DFT results

PET-OMAD-S (machine-learned potential) gives HgLi3Ir8Ge4 [I4/mmm] a minimum optical phonon frequency ω_min at the Γ point (imaginary modes negative) of 62.51 cm-1.

r2SCAN gives Sn3Cu8 [C2/m] a minimum optical phonon frequency ω_min at the Γ point (imaginary modes negative) of 57.75 cm-1.

PET-MAD-S 1.6 (machine-learned potential) gives CdSiBr6 [R-3] a minimum optical phonon frequency ω_min at the Γ point (imaginary modes negative) of 47.35 cm-1.

PET-OMat-S (machine-learned potential) gives CdSrGe2As4 [P1] a minimum optical phonon frequency ω_min at the Γ point (imaginary modes negative) of 30.75 cm-1.

r2SCAN predicts that AgPd2Cr [P4/mmm] has a minimum optical phonon frequency ω_min at the Γ point (imaginary modes negative) of 123.1 cm-1.

PBEsol predicts that Ta2PbBaS6 [P4/mmm] has a minimum optical phonon frequency ω_min at the Γ point (imaginary modes negative) of -74.13 cm-1.

PBEsol gives Ni4Y3Ge4 [Immm] a minimum optical phonon frequency ω_min at the Γ point (imaginary modes negative) of 86.94 cm-1.

SevenNet-0 (machine-learned potential) predicts that Ag3CeSb2 [P-3m1] has a minimum optical phonon frequency ω_min at the Γ point (imaginary modes negative) of 52.94 cm-1.

SOGGA predicts that Al4C2SSe [I-4] has a minimum optical phonon frequency ω_min at the Γ point (imaginary modes negative) of 152.9 cm-1.

PBEsol gives PtUSb [P6_3/mmc] (remark: doubtful: this method may have relaxed the cell to another structure than the given one) a minimum optical phonon frequency ω_min at the Γ point (imaginary modes negative) of 64.97 cm-1.

PET-OMAD-S+D3(BJ) (machine-learned potential) predicts that C20H8S2 [P21/c] (at 4.5 GPa) has a minimum optical phonon frequency ω_min at the Γ point (imaginary modes negative) of 66.13 cm-1.

PBEsol gives Na2InAlSe4 [I-4] a minimum optical phonon frequency ω_min at the Γ point (imaginary modes negative) of 50.21 cm-1, a mean clamped-ion dielectric constant of 5.203 and a directionally averaged long-wavelength refractive index of 2.281.

PBEsol gives FeCr3 [P6_3/mmc] a minimum optical phonon frequency ω_min at the Γ point (imaginary modes negative) of -97.15 cm-1.

r2SCAN+D3(BJ) predicts that C2P2O6S2 [C2/c] (at 6 GPa) has a minimum optical phonon frequency ω_min at the Γ point (imaginary modes negative) of 21.08 cm-1.

PBEsol predicts that ordered Ba0.5Sr0.25Ca0.25S [P2/m] has a minimum optical phonon frequency ω_min at the Γ point (imaginary modes negative) of 68.92 cm-1.

SevenNet-l3i5 (machine-learned potential) gives ZnPb4S2Se3 [I-4m2] a minimum optical phonon frequency ω_min at the Γ point (imaginary modes negative) of -30.88 cm-1.

PET-OMat-S (machine-learned potential) predicts that Ag3In2 [P-3m1] has a minimum optical phonon frequency ω_min at the Γ point (imaginary modes negative) of 48.74 cm-1.

SevenNet-l3i5 (machine-learned potential) gives Bi3Sr4SbO14 [C2/m] a minimum optical phonon frequency ω_min at the Γ point (imaginary modes negative) of 47.28 cm-1.

MACE-MPA-0 (machine-learned potential) predicts that FeMn5 [Amm2] has a minimum optical phonon frequency ω_min at the Γ point (imaginary modes negative) of 106.5 cm-1.

PBEsol predicts that FeCo3Ni [P21/m] has a minimum optical phonon frequency ω_min at the Γ point (imaginary modes negative) of 163.3 cm-1.

MACE-MPA-0 (machine-learned potential) predicts that Cu2BeSiTe4 [I-42m] has a minimum optical phonon frequency ω_min at the Γ point (imaginary modes negative) of 67.66 cm-1.

HSE06 predicts that Ga4Sc5 [C2/m] has a minimum optical phonon frequency ω_min at the Γ point (imaginary modes negative) of 83.21 cm-1.

PBEsol gives BiLi9Sb2 [Immm] (+0.75% biaxial strain in the (001) plane) a minimum optical phonon frequency ω_min at the Γ point (imaginary modes negative) of 40.67 cm-1.

PET-OMAD-S (machine-learned potential) gives W2P3 [C2/m] a minimum optical phonon frequency ω_min at the Γ point (imaginary modes negative) of 103.0 cm-1.